cubic hafnium oxide by G0W0 with spin-orbit coupling -> calculated band-gap energy 5.84 eV; vs observed: HfO2 (amorphous): band gap = 5.7 eV (electron energy loss spectroscopy)
scandium digermanide(131) slab in Cmcm, no. 63 by PBEsol -> E_vac − EF 4.03 eV
W2Mn3Si(11-21) slab in P63/mmc, no. 194 by r2SCAN -> E_surf 2.59 J/m²
Ba16MoGe16Si15 in R3, no. 146 by r2SCAN -> largest atomic magnetic moment 1.33 μB, magnetisation μ0M 0.00 T, energy of the lowest non-ferromagnetic order relative to the ferromagnetic state -5 meV per magnetic atom